amorphous indium gallium oxide with an atomic In:Ga ratio of 1:5, Ga atom (bonded to 4 O; 3.81 Å from the defect) at an O vacancy holding two H (charge 0; as two H on metals; the missing O was bonded to 3 Ga; nearest metals Ga at 1.9 Å, Ga at 2.0 Å, Ga at 2.1 Å, Ga at 3.7 Å and Ga at 3.9 Å) by HSE06 on r²SCAN geometries (remark: such values missed their lab check; a learned potential made the glass) -> quadrupole coupling C_Q of ⁷¹Ga -15.2 MHz
S-substituted 2H-WSe$_2$ (P63/mmc, 1% of Se replaced, N_S = 3.2×10²⁰ cm⁻³), bulk layered crystal, periodic array of neutral dopants, at the undoped r2SCAN+rVV10 lattice, no spin-orbit coupling by r²SCAN on r²SCAN+rVV10 geometries (remark: not checked against measurements) -> band velocity relative to the undoped band's (corrected for the array's band folding, conduction band, at the level that one electron per dopant would reach) 0.99, spectral weight kept by the unfolded band (conduction band, at the level that one electron per dopant would reach) 100 %, share of the band on S (conduction band, at the level that one electron per dopant would reach) 0.3 %, share of the band on the replaced atom before doping (conduction band, at the level that one electron per dopant would reach) 0.3 %
MgCl$_2$ surface with (10$\bar{1}$4) orientation, ligand transfer Cl* + SiI(CH3)3 → I* + SiCl(CH3)3, which hands I to a top Mg atom (originally bonded to 5 Cl), 1.56 nm² cell by rev-vdW-DF2//r²SCAN+rVV10 (remark: r2SCAN+rVV10 missed its lab check on barriers) -> activation barrier (from the adsorbed state) 1.13 eV, transition-state energy (relative to the separated reactants) 0.56 eV, reverse barrier (from the adsorbed products) 0.52 eV
α-Ga$_2$O$_3$, B on the Ga site, charge +4, B relaxed off the site, no free-carrier scattering, 1e20 defects/cm³ by PBEsol (partly with r²SCAN force constants) + T-matrix and Boltzmann transport (remark: the same calculation in r2SCAN missed its lab check on dopants that give free carriers; the defect's scattering is probably a little low; rough, as an atom is too loosely held to be harmonic) -> mean phonon-defect scattering rate (1.5 THz) 330 ns⁻¹, mean phonon-defect scattering rate (2 THz) 230 ns⁻¹, mean phonon-defect scattering rate (3 THz) 190 ns⁻¹, mean phonon-defect scattering rate (4 THz) 160 ns⁻¹, mean phonon-defect scattering rate (6 THz) 190 ns⁻¹, mean phonon-defect scattering rate (8 THz) 190 ns⁻¹
SiO2 on Si0.5Ge0.5(001) strained to Si, Si dangling bond (backed by two Si and one Ge, a model of the Pb1 centre) near the interface, 1.0 Å into the Si0.5Ge0.5 from interface 1, total charge -1, reaction: Si-H → bare Si + H in a nearby bond by HISS (remark: one path at one site in one model; the bonds that change differ from those named; the same calculation in HSE06 missed its lab check) -> reverse barrier 0.38 eV
reaction Ru(C2H5)Cp(CO)2* + O* → Ru(C2H5)Cp(CO)* + CO2* on Ru(0001) precovered with 7.5 O per nm², 1.59 nm² cell by rev-vdW-DF2 (remark: this method missed its lab check on clean surfaces' barriers; an adsorbed state may be short-lived; the barrier may be far too high, as the path may not begin at the reactant's lowest pose; the barrier may be too low, as DFT didn't follow the whole path) -> activation barrier from the separately adsorbed reactants 1.99 eV
bare GaAs(110) surface, reaction H2S → SH* + H* (dissociative adsorption), 1.35 nm² cell by r²SCAN+rVV10 -> H-As distance at the transition state (a bond that the reaction forms) 1.70 Å, S-Ga distance at the transition state (a bond that the reaction forms) 2.37 Å, H-S distance at the transition state (a bond that the reaction breaks) 1.88 Å, lower bound on the transition state's imaginary frequency 831 cm-1
clean Cu(111), Si atom (in H3OSi; bonded to 2 H and O, and to 3 Cu of the surface) of reacted SiH3(OH) (split into H3OSi (on Cu) and H (on Cu)), coverage 1.14 per nm² by r²SCAN ΔSCF on r²SCAN+rVV10 geometries (remark: its lab check passed, but had no case like this; other products may be lower) -> core-level Si 2p3/2 binding energy (from the Fermi level, calibrated to one measured line) 100.12 eV
m-HfO$_2$, pair made of Ba on the Hf site and the Cu interstitial, charge -1, atom: Cu with 4 O at 1.96 to 2.09 Å and 3 Hf at 2.50 to 2.80 Å, part of the defect by r²SCAN ΔSCF (remark: such values missed their lab check, which had only other elements) -> core-level Cu 2p binding-energy shift (relative to Cu on Hf's site at charge -3) 2.62 eV, initial-state part of the Cu 2p shift (relative to Cu on Hf's site at charge -3) 2.91 eV, final-state (screening) part of the Cu 2p shift (relative to Cu on Hf's site at charge -3) -0.29 eV
the reaction Ir(EtCp)(cod)(g) + 26/5 N2H4(g) → Ir(s) + 52/5 HCN(g) + 13/2 H2(g) + 23/5 CH4(g), cod: 1,5-cyclooctadiene by CCSD(T) with measured sublimation enthalpies -> reaction enthalpy at 298 K 3.90 eV
Ti at the Σ17 (530)[001] symmetric tilt grain boundary in bcc Mo, substituting for Mo, 3.46 solute atoms per nm² by PBEsol + Landauer transport (remark: the same calculation in r2SCAN missed its lab check on pure metals' clean boundaries; the solute hardly binds there; the solute's site lies off the boundary plane; may not be converged) -> specific resistance added to the clean boundary's 0.165 fΩ m², specific resistance 0.976 fΩ m², mean electron reflection probability 54.7 %, Landauer conductance per area 0.5605 ×10¹⁵ S/m²
aqueous-phase complexation reaction Ru(OH)$_4$(H$_2$O)$_2$ + C$_5$H$_8$O$_2$ ⇌ Ru(C$_5$H$_7$O$_2$)(OH)$_3$(H$_2$O) + 2 H$_2$O, ligand, in any protonation state: acetylacetonate by ωB97M-V/SMD//B3LYP-D4 with no outer waters (remark: not checked against measurements, and ωB97M-V/SMD's mean absolute error on binding constants is 9.3 log units) -> log10 of the equilibrium constant at 25 °C 8.0, standard Gibbs energy of reaction at 25 °C -45.7 kJ/mol
α-Al2O3 [R-3c], Zr on Al's site next to Zr on Al's site, charge -1, spin 1/2, about Ci symmetry, nucleus: O with 3 Al at 1.82 to 2.11 Å and 1 Zr at 2.15 Å, 2.15 Å from the atom with the most spin, mean of 2 alike by hybrid DFT (HSE06) -> principal ¹⁷O hyperfine value (smallest in size) 1.18 MHz, principal ¹⁷O hyperfine value (middle in size) 1.64 MHz, principal ¹⁷O hyperfine value (largest in size) -10.4 MHz, core-polarization part of the isotropic ¹⁷O hyperfine coupling 2.27 MHz
TiO$_2$(001) (anatase, hydroxylated, terminal OH at 4.7 nm⁻²), O atom (in C4H8O; bonded to C, and to Ti of the surface; accepting an H bond from O) of reacted butanal (turned into C4H9O2 (with OH from the slab, on Ti)), coverage 0.78 per nm² by HSE06 ΔSCF on r²SCAN+rVV10 geometries (remark: the real surface's full reconstruction is left out; other products may be lower) -> core-level O 1s binding energy (from the vacuum level of the adsorbate-free surface, calibrated to one measured line) 536.85 eV, core-level O 1s binding-energy shift (relative to the substrate's own line) 1.09 eV
*CH$_3$C(CH)O → *CH$_3$CCH + *O on the Co/Si-terminated CoSi$_2$(110) facet by rev-vdW-DF2 (remark: not checked against measurements) -> reaction energy (each species adsorbed separately) -1.07 eV
a bilayer of PtSSe (Se-Pt-S from the bottom) on SnS2 in AbC CbA stacking, sites lettered from the bottom, anions in capitals, strained to a common lattice by rev-vdW-DF2 (remark: not checked against measurements; sensitive to the choice of valence shells) -> energy relative to AbC AcB stacking 80.27 meV per unit cell, interlayer spacing between the facing atomic planes 3.676 Å
LaF$_3$ surface with (0001) orientation, top La atom (originally bonded to 9 F) carrying 3 CF3COO (the surface has 3 F fewer), 1.33 nm² cell by r²SCAN+rVV10 -> Bader charge of the La atom 2.38 e, total Bader charge of the ligands -2.39 e, outward displacement of the La atom 0.00 Å, length of the La atom's shortest bond to the surface 2.39 Å, number of the La atom's remaining bonds to the surface 7
amorphous mixed oxide of indium, gallium and zinc in the atomic proportions 2:3:1, metal atom (of those within 4 Å) whose 1s level changes most at interstitial H (charge +1) by LAK ΔSCF on r²SCAN geometries (remark: not checked against measurements; a learned potential made the glass; without the cell's charged background, about 0.2 eV higher per unit of positive charge; some sites aren't minima in HSE06; some sites include a lasting rearrangement of the glass) -> core-level In 3d binding-energy shift (relative to its element's mean in the defect-free film, mean over 12 sites where that is In) 0.16 eV, core-level In 3d binding-energy shift (relative to its element's mean in the defect-free film, lowest of 12 sites where that is In) -0.21 eV, core-level In 3d binding-energy shift (relative to its element's mean in the defect-free film, highest of 12 sites where that is In) 0.70 eV, core-level In 3d binding-energy shift (relative to its element's mean in the defect-free film, mean over the 3 sites where it's bonded to 5 O) 0.34 eV, core-level In 3d binding-energy shift (relative to its element's mean in the defect-free film, mean over the 8 sites where it's bonded to 6 O) 0.10 eV
NH$_2$O⁻-mediated Ge–Si bond scission in the SiGe model cluster GeH(SiH$_3$)$_2$-SiH$_3$ in water, 3 further explicit waters, etchant at 1 mol/L, direct path with no adduct by r²SCAN-D4/SMD//B3LYP-D4 (remark: this method missed its lab check; no saddle was found, so a constrained structure stands in for it; in ωB97M-V/SMD it lies below a neighboring minimum, so is no barrier from that side) -> Gibbs energy of the first transition state relative to the separated reactants (Ge-O forms and Ge-Si breaks, 25 °C) 122.0 kJ/mol
Al$_3$Sc [Pm$\bar{3}$m], randomly distributed H interstitials, 2.9 per 100 lattice sites, begun on the site that a DFT search chose by r²SCAN on PBEsol geometries (remark: the interstitials may not be on their most stable site) -> change in energy per interstitial (if begun instead on the site that a learned potential chose) -0.01 eV
Al(C$_2$H$_5$)$_3$* → Al(C$_2$H$_5$)$_2$* + C$_2$H$_5$* on C$_2$H$_5$-precovered (3.9 nm⁻²) Al/Ir-terminated IrAl(110), 1.02 nm² cell by rev-vdW-DF2 (remark: this method missed its lab check on clean surfaces' barriers; an adsorbed state may be short-lived; it may split as it lands) -> activation barrier from the adsorbed reactant 0.18 eV
β-ZrF$_4$ (100) facet, ligand transfer F* + SOCl2 → Cl* + SOFCl, which hands Cl to a top Zr atom (originally bonded to 6 F), 1.54 nm² cell by RPBE//r²SCAN+rVV10 (remark: r2SCAN+rVV10 missed its lab check on barriers; a higher saddle may lie on the way; a lower path may exist) -> activation barrier (from the adsorbed state) 0.78 eV, transition-state energy (relative to the separated reactants) 1.11 eV, reverse barrier (from the adsorbed products) 0.10 eV, overall barrier (largest rise from any state to a later one, desorption included) 1.11 eV
clean ($\bar{1}$11) face of ZrO$_2$ in the monoclinic phase, Br atom (bonded to 2 Zr of the surface) of reacted SiBr4 (split into Br3Si (on O and Zr) and Br (on Zr)), coverage 0.75 per nm² by r²SCAN ΔSCF on r²SCAN+rVV10 geometries (remark: its lab check passed, but had no case like this; other products may be lower) -> core-level Br 3d5/2 binding energy (from the vacuum level of the adsorbate-free surface, calibrated to one measured line) 73.40 eV
NiSi [Pnma], defect complex of Al_Si with off-centre N_Ni, MnP type structure, 96-site supercell, 1.89 Å apart, on lattice sites 2.31 Å apart, sharing 1 host neighbour, N beside 2 Si and 1 Ni by RPBE on rescaled r²SCAN geometries (remark: not checked against measurements; may include binding to the vacancy beside N; the interaction reaches far, so further shells and periodic images may matter) -> binding energy (positive if they attract) 0.303 eV
NH$_2$/NH-terminated β-Si$_3$N$_4$(0001) (6.0 NH$_2$ nm⁻², 6.0 NH nm⁻²), band of the bend of NH bonded to two Si (2 modes per cell) at the reacting site before the step N-H* + SiCl4 → N-SiCl3* + HCl, 1.5 nm² cell by r²SCAN+rVV10 (remark: not checked against measurements) -> infrared intensity (per cell, field normal to the surface) 20 km/mol
V_O + F near the interface of a-ZrO$_2$ on a-Al$_2$O$_3$, 5.2 Å into the amorphous Al2O3 from interface 1 by hybrid DFT (HSE06) (remark: one site in one model) -> net spin moment (charge state +2) 1 μB, length of the F atom's shortest bond, to Al (charge state +2) 1.786 Å, intrinsic atomic orbital (IAO) charge of the F atom (charge state +2) -0.47 e, largest Hirshfeld spin of one atom, on O (charge state +2) 0.79 μB
Ca adatom on a free-standing 1H-MoTe$_2$ monolayer with a V_Te2 column vacancy (top and bottom Te of the same column missing) by RPBE on r²SCAN+rVV10 geometries (remark: the same calculation in r2SCAN+rVV10 missed its lab check) -> binding energy (at its deepest site, against the free atom, positive if bound) 2.43 eV, energy relative to the free atom (at the transition state for passing through) -1.24 eV, energy relative to an adatom on the pristine sheet (at its deepest site) -1.97 eV, energy relative to an adatom on the pristine sheet (at the transition state for passing through) -0.78 eV
substitutional La on the Ta site in amorphous Ta$_{50}$N$_{32}$O$_{18}$, mean over sites by RPBE on r²SCAN geometries (remark: not checked against measurements; a learned potential made the glass; some hops differ from the host atom's; only 2 sites gave a value; sites were chosen for an easy hop of the host's atom) -> binding energy to a neighbouring Ta vacancy (positive if they attract) 1.26 eV, activation energy of the vacancy hop relative to Ta's own (barrier difference less binding) -2.40 eV
CaF$_2$ [Fm$\bar{3}$m], Al interstitial, in the lowest form on its migration path by DFT (r2SCAN) (remark: a rival form or path lies close; not checked against measurements) -> relaxation volume (charge +1, Fermi level at the valence band top) 23.4 Å³, relaxation volume (charge +1, Fermi level at the conduction band bottom) 34.1 Å³
amorphous indium zinc oxide with an atomic In:Zn ratio of 1:1, Zn atom (bonded to 4 O; 3.83 Å from the defect) at interstitial H (charge -1; as a hydroxyl; nearest metals Zn at 2.6 Å, Zn at 2.6 Å, In at 2.7 Å, In at 2.7 Å and Zn at 3.0 Å) by LAK on r²SCAN geometries (remark: such values missed their lab check; a learned potential made the glass; it may ionize in a larger cell; metals trap two of the electrons, and in HSE06 such forms are almost never as stable as charge +1; includes a lasting rearrangement of the glass) -> quadrupole coupling C_Q of ⁶⁷Zn -17.7 MHz
the aqueous cleavage of the Si-N bond of SiF2-NH in the ring SiF2NH(SiH2NH)3 (a cluster model of silicon nitride) by H3PO4, 3 further explicit waters, etchant at 1 mol/L, an alternative to the lowest path found, associative path by ωB97M-V/C-PCM//B3LYP-D4 (remark: this method missed its lab check; ωB97M-V's Si-N barriers are far below those from measured etch rates) -> Gibbs energy barrier at 25 °C (largest rise from the reactants or any minimum reached first) 46.0 kJ/mol
the gas-phase dissociation Mo(CO)5(NMe3) → Mo(CO)5 + NMe3 by r²SCAN-D4//ωB97X-D3(BJ) (remark: not checked against measurements) -> bond dissociation energy at 0 K 1.32 eV